First-principles data

r2SCAN+rVV10 gives MnO(OH) (Pmn21) a magnetic moment of 0.00 μB/atom.

DFT-r2SCAN predicts that CsLu₂Cu₃Se₅ (Cmcm) has a formation energy of -1.26 eV atom⁻¹.

DFT-r2SCAN gives Sr₂CoO₄ (I4/mmm) a mass per unit volume of 5.54 g/cc, a ΔE vs. competing phases of 10 meV/atom, an atomization energy per atom of 5.11 eV atom⁻¹ and a density of states at the Fermi level of 0.29 per eV per atom.

DFT-PBE gives SrCu2Sb2 (P4/nmm) a magnetic moment of 0.00 μB/atom.

DFT-r2SCAN gives Mn2NiSi6 (Pmmm) a bulk modulus B of 185 GPa.

r2SCAN+D4 gives C₄H₂S₄ (P1) a formation energy of 0.21 eV atom⁻¹.

DFT-r2SCAN predicts that La2MgN (Cmcm) has a calculated energy gap of 0.00 eV.

DFT-PBE gives 1T-tantalum carbosulfide a mass per unit volume of 8.12 g/cc, a ΔE vs. competing phases of -60 meV/atom, an atomization energy per atom of 7.00 eV atom⁻¹ and a density of states at the Fermi level of 0.27 per eV per atom.